* TiHf2C2N (space group I4mm), neutral C vacancy (next to 5 Hf and 1 Ti), 30-atom cell, from the pure elements: MACE-MPA-0 (machine-learned potential) energy of formation 1.76 eV